{"compound": "non-crystalline InGaZnO₄ formed by cooling at 270 kelvin per picosecond", "system": "O atom (bonded to 2 In and 1 Ga; 3.40 Å from the defect) at an O vacancy holding one H (charge +1; as H on metal; the missing O was bonded to 2 In and 2 Zn; nearest metals In at 1.9 Å, In at 2.4 Å, Zn at 2.8 Å, Zn at 2.8 Å and Zn at 3.0 Å)", "method": "HSE06 on r2SCAN geometries", "remark": "such values missed their lab check; a learned potential made the glass", "electric quadrupole coupling constant C_Q of the O-17 nucleus [MHz]": 5.04}